DFT (r2SCAN) gives an unsupported 1.3-nm-thick nanosheet with (0001) faces, made of hexagonal tantalum nitride (TaN) (space group P6̄m2, No. 187) (9-atomic-layer slab, Ta termination on both surfaces, ordered N overlayer adsorbed on the upper one at a coverage of 6.7 atoms/nm², 300 K, current ∥ [112̄0]) (remark: not checked against measurements; a slightly lower magnetic state may exist; for the clean film: magnetic here, unlike the bulk, perhaps spuriously; for the clean film: functionals differ widely on its moments; for the clean film: not relaxed again in its lowest spin state; for the clean film: another spin state competes) a ratio to the clean film's ballistic conductance (along the same crystal direction) of 1.15.

RPBE on rescaled r2SCAN geometries predicts that an unsupported 0.87-nm-thick nanosheet with (111) faces, made of orthorhombic titanium silicide (TiSi₂) (space group Fddd, No. 70) (a < b < c setting, 14 atomic layers, Si-terminated on both faces with the cut 0.28 Å above the next Si layer, ordered N adlayer of 4.4 atoms/nm² on the top face, 300 K, current along [101̄]) (remark: not checked against measurements; for the clean film: partly reconstructed from the ideal cut) has a ratio to the clean film's ballistic conductance (along the same crystal direction) of 0.881.